Ti2AlN (P63/mmc), r2SCAN structure / PBEsol / (ρ₀λ)_a, constant mean free path 14.4 ×10⁻¹⁶ Ω m² / c-axis ρ₀λ figure of merit in the constant-mean-free-path approximation 14.3 ×10⁻¹⁶ Ω m² / ρλ product (constant mean free path, from the direction-averaged conductivity) 14.4 ×10⁻¹⁶ Ω m²
HfNi4P2 (P42/mnm), r2SCAN structure / LAK / (ρ₀λ)_a, constant mean free path 12.4 ×10⁻¹⁶ Ω m² / c-axis ρ₀λ figure of merit in the constant-mean-free-path approximation 11.1 ×10⁻¹⁶ Ω m² / ρλ product (constant mean free path, from the direction-averaged conductivity) 11.9 ×10⁻¹⁶ Ω m²
YPdTl (P-62m), structure optimized with r2SCAN / PBEsol / (ρ₀λ)_a, constant mean free path 28.8 ×10⁻¹⁶ Ω m² / c-axis ρ₀λ figure of merit in the constant-mean-free-path approximation 9.53 ×10⁻¹⁶ Ω m² / ρλ product (constant mean free path, from the direction-averaged conductivity) 17.2 ×10⁻¹⁶ Ω m²
B20 cobalt monosilicide (P2_13), structure optimized with r2SCAN / HSE06 (remark: its Fermi surface is small, so slight doping could change this greatly) / ρ₀λ product (constant mean free path approximation) 323 ×10⁻¹⁶ Ω m²
LiAg2Al (Fm-3m) / TASK (remark: not checked against measurements) / ρ₀λ product (constant mean free path approximation) 8.80 ×10⁻¹⁶ Ω m²
body-centered tetragonal indium / LAK (remark: not checked against measurements) / (ρ₀λ)_a, constant mean free path 7.55 ×10⁻¹⁶ Ω m² / c-axis ρ₀λ figure of merit in the constant-mean-free-path approximation 6.87 ×10⁻¹⁶ Ω m² / ρλ averaged over directions at constant λ 7.31 ×10⁻¹⁶ Ω m²
YCu2Ge2 (I4/mmm), structure optimized with r2SCAN / LAK / (ρ₀λ)_a, constant mean free path 18.7 ×10⁻¹⁶ Ω m² / c-axis ρ₀λ figure of merit in the constant-mean-free-path approximation 17.9 ×10⁻¹⁶ Ω m² / ρλ product (constant mean free path, from the direction-averaged conductivity) 18.4 ×10⁻¹⁶ Ω m²
ScNi2Ga (Fm-3m) / RPBE (remark: not checked against measurements) / ρ₀λ product (constant mean free path approximation) 8.97 ×10⁻¹⁶ Ω m²
Li2AgIn (F-43m), structure optimized with r2SCAN / r2SCAN / ρ₀λ product (constant mean free path approximation) 9.78 ×10⁻¹⁶ Ω m²
orthorhombic molybdenum nickel boride, r2SCAN-relaxed structure, a < b < c / LAK / (ρ₀λ)_a, constant mean free path 17.2 ×10⁻¹⁶ Ω m² / ρλ along the b axis at constant λ 16.1 ×10⁻¹⁶ Ω m² / c-axis ρ₀λ figure of merit in the constant-mean-free-path approximation 18.0 ×10⁻¹⁶ Ω m² / ρλ product (constant mean free path, from the direction-averaged conductivity) 17.1 ×10⁻¹⁶ Ω m²
ScNi2Si2 (I4/mmm) / r2SCAN (remark: not checked against measurements) / (ρ₀λ)_a, constant mean free path 11.4 ×10⁻¹⁶ Ω m² / c-axis ρ₀λ figure of merit in the constant-mean-free-path approximation 6.54 ×10⁻¹⁶ Ω m² / ρλ averaged over directions at constant λ 9.14 ×10⁻¹⁶ Ω m²
BaPtP (P2_13), structure optimized with r2SCAN / r²SCAN + SOC / ρ₀λ product (constant mean free path approximation) 59.0 ×10⁻¹⁶ Ω m²
WTe2 (Pmn21), r2SCAN structure, axes a < b < c / HSE06 (remark: without dispersion, so weakly bound layers or chains may lie too far apart; its Fermi surface is small, so slight doping could change this greatly; this method found a gap on its coarse mesh, which may be false) / (ρ₀λ)_a, constant mean free path 225 ×10⁻¹⁶ Ω m² / ρλ along the b axis at constant λ 267 ×10⁻¹⁶ Ω m² / c-axis ρ₀λ figure of merit in the constant-mean-free-path approximation 1380 ×10⁻¹⁶ Ω m² / ρλ product (constant mean free path, from the direction-averaged conductivity) 337 ×10⁻¹⁶ Ω m²
HgCd2 (I4/mmm), structure optimized with r2SCAN / HSE06 / (ρ₀λ)_a, constant mean free path 10.6 ×10⁻¹⁶ Ω m² / c-axis ρ₀λ figure of merit in the constant-mean-free-path approximation 11.1 ×10⁻¹⁶ Ω m² / ρλ product (constant mean free path, from the direction-averaged conductivity) 10.8 ×10⁻¹⁶ Ω m²
Ta3Sn (Pm-3n), structure optimized with r2SCAN / LAK / ρ₀λ product (constant mean free path approximation) 11.7 ×10⁻¹⁶ Ω m²
LaRh2Si2 (I4/mmm), structure optimized with r2SCAN / r2SCAN / (ρ₀λ)_a, constant mean free path 19.9 ×10⁻¹⁶ Ω m² / c-axis ρ₀λ figure of merit in the constant-mean-free-path approximation 11.1 ×10⁻¹⁶ Ω m² / ρλ product (constant mean free path, from the direction-averaged conductivity) 15.8 ×10⁻¹⁶ Ω m²
C15 LuNi2, structure optimized with r2SCAN / r²SCAN + SOC / ρ₀λ product (constant mean free path approximation) 15.6 ×10⁻¹⁶ Ω m²
Ni2Si (Pnma) / PBEsol (remark: not checked against measurements) / (ρ₀λ)_a, constant mean free path 10.6 ×10⁻¹⁶ Ω m² / ρλ along the b axis at constant λ 11.1 ×10⁻¹⁶ Ω m² / c-axis ρ₀λ figure of merit in the constant-mean-free-path approximation 12.4 ×10⁻¹⁶ Ω m² / ρλ averaged over directions at constant λ 11.3 ×10⁻¹⁶ Ω m²
Pd5SnSi (P4/mmm), r2SCAN structure / HSE06 / (ρ₀λ)_a, constant mean free path 29.2 ×10⁻¹⁶ Ω m² / c-axis ρ₀λ figure of merit in the constant-mean-free-path approximation 27.4 ×10⁻¹⁶ Ω m² / ρλ product (constant mean free path, from the direction-averaged conductivity) 28.6 ×10⁻¹⁶ Ω m²
Ba3CrN3 (P6_3/m), structure optimized with r2SCAN / r²SCAN + SOC (remark: the structure isn't fully relaxed) / (ρ₀λ)_a, constant mean free path 1350 ×10⁻¹⁶ Ω m² / c-axis ρ₀λ figure of merit in the constant-mean-free-path approximation 42.7 ×10⁻¹⁶ Ω m² / ρλ product (constant mean free path, from the direction-averaged conductivity) 121 ×10⁻¹⁶ Ω m²
HfOs2 (P6_3/mmc), structure optimized with r2SCAN / r²SCAN + SOC / (ρ₀λ)_a, constant mean free path 27.6 ×10⁻¹⁶ Ω m² / c-axis ρ₀λ figure of merit in the constant-mean-free-path approximation 13.4 ×10⁻¹⁶ Ω m² / ρλ product (constant mean free path, from the direction-averaged conductivity) 20.4 ×10⁻¹⁶ Ω m²
PtAg3 (Pm-3m), structure optimized with r2SCAN / r2SCAN / ρ₀λ product (constant mean free path approximation) 10.5 ×10⁻¹⁶ Ω m²
BaCu8P4 (I4/m), structure optimized with r2SCAN / LAK / (ρ₀λ)_a, constant mean free path 32.0 ×10⁻¹⁶ Ω m² / c-axis ρ₀λ figure of merit in the constant-mean-free-path approximation 12.6 ×10⁻¹⁶ Ω m² / ρλ product (constant mean free path, from the direction-averaged conductivity) 21.2 ×10⁻¹⁶ Ω m²
Mg2Au (Pnma), structure optimized with r2SCAN, axes chosen so that c > a > b / LAK / (ρ₀λ)_a, constant mean free path 12.1 ×10⁻¹⁶ Ω m² / ρλ along the b axis at constant λ 10.1 ×10⁻¹⁶ Ω m² / c-axis ρ₀λ figure of merit in the constant-mean-free-path approximation 10.3 ×10⁻¹⁶ Ω m² / ρλ product (constant mean free path, from the direction-averaged conductivity) 10.8 ×10⁻¹⁶ Ω m²